- a-TiSi$_{2}$O$_{6}$, one Ne atom: r2SCAN+rVV10 (remark: not checked against measurements; a learned potential made the glass; in some cells counted from a lower form of the glass) median migration energy E$_{m}$ of 5 model cells (deepest site to the peak of the lowest-barrier path across the glass) 0.52 eV, ZPE-corrected diffusion barrier (highest point on the lowest-barrier path through the glass, relative to the most stable site, median of 5 cells) 0.54 eV